First-principles data

Ge3S2Se3Sn2 (R3m, No. 160) was studied in HSEsol (remark: doubtful: the gap is so narrow that the bands may be inverted), where its hole effective mass (harmonic mean over directions) equals 0.250 m_e. Within DFT (r2SCAN), Cs4KClI4 (Immm) (remark: doubtful) is found to have a hole effective mass (harmonic mean over directions) of 2.046 m_e. Sc3In3GaN7 (R3m) was studied in MS-B86bl, where its hole effective mass (harmonic mean over directions) equals 0.462 m_e. AsBiCs4P2Sr4 (I4mm, No. 107) was studied in r²SCAN+D3(BJ), where its hole effective mass (harmonic mean over directions) equals 1.044 m_e, its maximum zone-centre phonon frequency ω_max of the modelled cell equals 200.2 1/cm and its mixing energy relative to Cs2Sr2PAs and Cs2Sr2PBi in the P4mm structure equals 2.628 meV per atom. AsLi3O4 (I-42m, No. 121) was studied in optB86b-vdW (remark: doubtful), where its hole effective mass (harmonic mean over directions) equals 7.799 m_e. Within rMS-RPBEl, BIn2P3 (Imm2, No. 44) is found to have a hole effective mass (harmonic mean over directions) of 0.193 m_e. Within mTASK, BeHg3S4 (P-43m, No. 215) is found to have a hole effective mass (harmonic mean over directions) of 0.860 m_e. NbO4Sc (Pnc2, No. 30) was studied in DFT (PBEsol) (remark: doubtful), where its hole effective mass (harmonic mean over directions) equals 2.763 m_e. GeS4Se4Si3 (Imm2, No. 44) was studied in rev-vdW-DF2 (remark: doubtful), where its hole effective mass (harmonic mean over directions) equals 1.104 m_e. Ga2Rb2SeTe3 (C2, No. 5) was studied in DFT (r2SCAN), where its hole effective mass (harmonic mean over directions) equals 0.561 m_e. Within AM05, Al2Cd2O5 (Ima2, No. 46) (remark: doubtful) is found to have a hole effective mass (harmonic mean over directions) of 2.162 m_e. Within MS0, Al2CuLiTe4 (I-4, No. 82) is found to have a hole effective mass (harmonic mean over directions) of 0.453 m_e.